According to LAK on r2SCAN geometries, an In atom (bonded to 5 O; 3.19 Å from the defect) at interstitial H (charge -1; as a hydroxyl; nearest metals Ga at 2.3 Å, Zn at 2.6 Å, In at 2.7 Å, Ga at 2.7 Å and Ga at 3.0 Å) in In-Ga-Zn oxide (amorphous, 3:2:1 metal atomic ratio) (remark: such values missed their lab check, which had only other elements; a learned potential made the glass; it may ionize in a larger cell; metals trap two of the electrons, and in HSE06 such forms are almost never as stable as charge +1) has a ¹¹⁵In quadrupole coupling C_Q (eQV_zz/h) of -128 MHz.

At the r2SCAN with semicore states level, an In atom (bonded to 5 O at 2.09 to 2.22 Å) (the lower in coupling of 2 such) in amorphous In-Zn oxide (In:Zn = 5:1) (defect-free, quenched sample 6) (remark: such values missed their lab check, which had only other elements; a learned potential made the glass) shows a ¹¹⁵In quadrupole coupling C_Q (eQV_zz/h) of 155 MHz.